Calculated properties

1. gas-phase reaction BiH2(iBu) → BiH2 + iBu: CCSD(T)//PBE0-D3(BJ) (remark: not checked against measurements) bond dissociation energy at 298 K (as an enthalpy) 198.6 kJ/mol
2. gas-phase reaction WOCl4(C2H4) → WOCl4 + C2H4: ωB97M-V//PBE0-D3(BJ) (remark: this method missed its lab check; a ligand is only loosely held) bond dissociation energy at 298 K (as an enthalpy) 25.9 kJ/mol, Gibbs free energy of reaction at 298 K and 1 bar -15 kJ/mol, Gibbs free energy of reaction at 500 K and 1 bar -44 kJ/mol, Gibbs free energy of reaction at 700 K and 1 bar -72 kJ/mol
3. gas-phase reaction WOF4(CO) → WOF4 + CO: CCSD(T)//PBE0-D3(BJ) bond dissociation energy at 298 K (as an enthalpy) 31.6 kJ/mol
4. gas-phase reaction ReCp(CO)2(NCMe) → ReCp(CO)2 + MeCN, NCMe: acetonitrile: ωB97M(2)//PBE0-D3(BJ) (remark: not checked against measurements) bond dissociation energy at 298 K (as an enthalpy) 180.6 kJ/mol
5. the gas-phase reaction PMe2(NEtMe) → PMe2 + NEtMe: PBE0-D3(BJ) (remark: not checked against measurements) bond dissociation energy at 298 K (as an enthalpy) 274.5 kJ/mol, reaction entropy ΔSr (298 K, 1 bar) 195 J/(mol K)
6. gas-phase reaction Ti(NH2)3(NMe2) → Ti(NH2)3 + NMe2: CCSD(T)//PBE0-D3(BJ) (remark: not checked against measurements) bond dissociation energy at 298 K (as an enthalpy) 329.9 kJ/mol
7. gas-phase reaction Sb(vinyl)3 → Sb(vinyl)2 + vinyl: ωB97M-V//PBE0-D3(BJ) (remark: not checked against measurements) bond dissociation energy at 298 K (as an enthalpy) 266.1 kJ/mol, Gibbs free energy of reaction at 298 K and 1 bar 216 kJ/mol, Gibbs free energy of reaction at 500 K and 1 bar 181 kJ/mol, Gibbs free energy of reaction at 700 K and 1 bar 146 kJ/mol
8. gas-phase reaction Sc(OtBu)3 → Sc(OtBu)2 + OtBu: CCSD(T)//PBE0-D3(BJ) (remark: not checked against measurements) bond dissociation energy at 298 K (as an enthalpy) 497.4 kJ/mol
9. gas-phase reaction Al(iPr)Cl2 → AlCl2 + iPr: ωB97M(2)//PBE0-D3(BJ) (remark: not checked against measurements) bond dissociation energy at 298 K (as an enthalpy) 311.7 kJ/mol
10. gas-phase reaction BCl2(iPr-amd) → BCl2 + iPr-amd, iPr-amd: N,N'-diisopropylacetamidinato: ωB97M(2)//PBE0-D3(BJ) (remark: not checked against measurements) bond dissociation energy at 298 K (as an enthalpy) 532.6 kJ/mol
11. gas-phase reaction Rh(acac)(cod) → Rh(acac) + cod, acac: acetylacetonato, cod: 1,5-cyclooctadiene: r2SCAN-D4//PBE0-D3(BJ) (remark: not checked against measurements; a ground state's spin is unsure) bond dissociation energy at 298 K (as an enthalpy) 398.7 kJ/mol
12. the gas-phase reaction Mg(NEt2)2 → Mg(NEt2) + NEt2: CCSD(T)//PBE0-D3(BJ) (remark: not checked against measurements) bond dissociation energy at 298 K (as an enthalpy) 306.4 kJ/mol
13. gas-phase reaction Co(MeCp)(chd) → Co(MeCp) + chd, chd: 1,3-cyclohexadiene: CCSD(T)//PBE0-D3(BJ) (remark: not checked against measurements; a large T1 diagnostic; the program warned about an electronic state) bond dissociation energy at 298 K (as an enthalpy) 341.9 kJ/mol
14. the gas-phase reaction AuCl(PEt3) → AuCl + PEt3: ωB97M-V//PBE0-D3(BJ) (remark: this method missed its lab check) bond dissociation energy at 298 K (as an enthalpy) 291.6 kJ/mol, Gibbs free energy of reaction at 298 K and 1 bar 243 kJ/mol, Gibbs free energy of reaction at 500 K and 1 bar 207 kJ/mol, Gibbs free energy of reaction at 700 K and 1 bar 172 kJ/mol
15. the gas-phase reaction Ru(triaz)3 → Ru(triaz)2 + triaz, triaz: 1,3-diisopropyltriazenido: r2SCAN-D4//PBE0-D3(BJ) (remark: not checked against measurements) bond dissociation energy at 298 K (as an enthalpy) 303.8 kJ/mol
16. gas-phase reaction ReO3Et → ReO3 + Et: PBE0-D3(BJ) bond dissociation energy at 298 K (as an enthalpy) 322.1 kJ/mol, reaction entropy ΔSr (298 K, 1 bar) 188 J/(mol K)
17. the gas-phase reaction Sn(OMe)2 → Sn(OMe) + OMe: PBE0-D3(BJ) (remark: not checked against measurements) bond dissociation energy at 298 K (as an enthalpy) 322.8 kJ/mol, reaction entropy ΔSr (298 K, 1 bar) 159 J/(mol K)
18. gas-phase reaction GeH2Me2 → GeH2Me + Me: r2SCAN-D4//PBE0-D3(BJ) bond dissociation energy at 298 K (as an enthalpy) 305.8 kJ/mol
19. gas-phase reaction SbCl2(OEt) → SbCl2 + OEt: PBE0-D3(BJ) (remark: not checked against measurements) bond dissociation energy at 298 K (as an enthalpy) 287.0 kJ/mol, reaction entropy ΔSr (298 K, 1 bar) 186 J/(mol K)
20. gas-phase reaction Co(acnac)3 → Co(acnac)2 + acnac, acnac: 4-methylamino-3-penten-2-onato: r2SCAN-D4//PBE0-D3(BJ) (remark: not checked against measurements; the functionals disagree widely; a ground state's spin is unsure) bond dissociation energy at 298 K (as an enthalpy) 226.6 kJ/mol
21. gas-phase reaction Si(NEt2)4 → Si(NEt2)3 + NEt2: ωB97M-V//PBE0-D3(BJ) (remark: not checked against measurements) bond dissociation energy at 298 K (as an enthalpy) 423.4 kJ/mol, Gibbs free energy of reaction at 298 K and 1 bar 348 kJ/mol, Gibbs free energy of reaction at 500 K and 1 bar 299 kJ/mol, Gibbs free energy of reaction at 700 K and 1 bar 253 kJ/mol
22. gas-phase reaction P(OSiMe3)3 → P(OSiMe3)2 + OSiMe3: ωB97M(2)//PBE0-D3(BJ) (remark: not checked against measurements) bond dissociation energy at 298 K (as an enthalpy) 460.4 kJ/mol
23. gas-phase reaction GeMe3(NHtBu) → GeMe3 + NHtBu: PBE0-D3(BJ) (remark: not checked against measurements) bond dissociation energy at 298 K (as an enthalpy) 328.8 kJ/mol, reaction entropy ΔSr (298 K, 1 bar) 193 J/(mol K)
24. gas-phase reaction LaI2 → LaI + I: PBE0-D3(BJ) (remark: not checked against measurements; a ground state's spin is unsure) bond dissociation energy at 298 K (as an enthalpy) 370.1 kJ/mol, reaction entropy ΔSr (298 K, 1 bar) 104 J/(mol K)
25. gas-phase reaction GeH3I → GeH2I + H: CCSD(T)//PBE0-D3(BJ) bond dissociation energy at 298 K (as an enthalpy) 343.6 kJ/mol
26. gas-phase reaction Ag(hfac)(PH3) → Ag(hfac) + PH3, hfac: hexafluoroacetylacetonato: ωB97M-V//PBE0-D3(BJ) (remark: not checked against measurements) bond dissociation energy at 298 K (as an enthalpy) 112.6 kJ/mol, Gibbs free energy of reaction at 298 K and 1 bar 75 kJ/mol, Gibbs free energy of reaction at 500 K and 1 bar 48 kJ/mol, Gibbs free energy of reaction at 700 K and 1 bar 20 kJ/mol
27. gas-phase reaction Hf(OMe)4(PMe3) → Hf(OMe)4 + PMe3: ωB97M-V//PBE0-D3(BJ) (remark: not checked against measurements) bond dissociation energy at 298 K (as an enthalpy) 47.2 kJ/mol, Gibbs free energy of reaction at 298 K and 1 bar 5 kJ/mol, Gibbs free energy of reaction at 500 K and 1 bar -27 kJ/mol, Gibbs free energy of reaction at 700 K and 1 bar -57 kJ/mol
28. gas-phase reaction TiCp(NH2)3 → TiCp(NH2)2 + NH2: r2SCAN-D4//PBE0-D3(BJ) (remark: not checked against measurements) bond dissociation energy at 298 K (as an enthalpy) 319.3 kJ/mol
29. gas-phase reaction BiMe2(tBu) → BiMe2 + tBu: r2SCAN-D4//PBE0-D3(BJ) (remark: not checked against measurements) bond dissociation energy at 298 K (as an enthalpy) 155.8 kJ/mol
30. gas-phase reaction TaCl5(PMe3) → TaCl5 + PMe3: CCSD(T)//PBE0-D3(BJ) (remark: not checked against measurements) bond dissociation energy at 298 K (as an enthalpy) 133.1 kJ/mol
31. gas-phase reaction ZnMe(NEt2) → Zn(NEt2) + Me: CCSD(T)//PBE0-D3(BJ) (remark: the same calculation in ωB97M-V missed its lab check) bond dissociation energy at 298 K (as an enthalpy) 329.1 kJ/mol
32. gas-phase reaction BMe2(dmp) → BMe2 + dmp, dmp: 3-dimethylaminopropyl: ωB97M(2)//PBE0-D3(BJ) (remark: not checked against measurements) bond dissociation energy at 298 K (as an enthalpy) 497.0 kJ/mol